Computed values

| crystal | system | theory | remark | result |
|---|---|---|---|---|
| CH₂ adsorbed on Ru(0001) precovered with 2,3-dimethylbutadiene at 1.3 molecules per nm² | 1.59 nm² cell, dmbd: 2,3-dimethylbutadiene | rev-vdW-DF2 | this method missed its lab check on clean surfaces | E_f (vs. CH₄(g), H₂(g)) 0.45 eV |
| α-cristobalite SiO₂ (101) with silanol number α_OH = 4.9 nm⁻² (single silanols) | C atom (bonded to 2 N and C; one of 2 alike) of intact adsorbed bis(N,N'-diisopropylacetamidinato)magnesium, 0.61 nm⁻² coverage | PBEsol ΔSCF on r2SCAN+rVV10 geometries | its lab check passed, but had no case like this; at best metastable, as a reacted form is lower | binding energy E_b of the carbon 1s level with respect to the vacuum level of the surface without adsorbates (calibrated to one measured line) 291.76 eV |